Calculated properties

Task: estimate the r²SCAN+rVV10 result for a 4-atom Zn cluster on bare rutile TiO2(110) (lowest heaped or upright form) (remark: depends on the slab's thickness).
Answer: shortest Zn-Zn distance in the cluster 2.37 Å, shortest interatomic distance to O in the surface 2.04 Å, overall charge state of the cluster from Bader charge analysis 1.48 e, net Hirshfeld spin moment of the cluster 0.0 μ_B and E_adh, frozen free-cluster reference (positive = bound) 3.63 eV

Q: What does r²SCAN molecular dynamics give for one impact of a neutral 25 eV Ar atom on α-quartz SiO2(0001) with 9.7 geminal silanols per nm², after 6.3 exchanges per nm² of OH for Cl (incident along the normal, aimed at a point 0.1 Å from the highest Si atom, on a line that passes 1.97 Å from Cl 2.7 Å above the top and 1.32 Å from H 1.7 Å above the top, slab at 0 K, depths below the host's highest atom, negative above it) (remark: one trajectory, not a mean)?
A: The projectile depth position (t = 37.8 fs) is -2.03 Å, the projectile depth position (t = 44.2 fs) is -1.44 Å, the projectile depth position (t = 51.1 fs) is -0.94 Å, the projectile depth position (t = 89.9 fs) is -0.58 Å, the projectile depth position (t = 211.4 fs) is -1.01 Å and the projectile depth position (t = 290.9 fs) is -1.95 Å.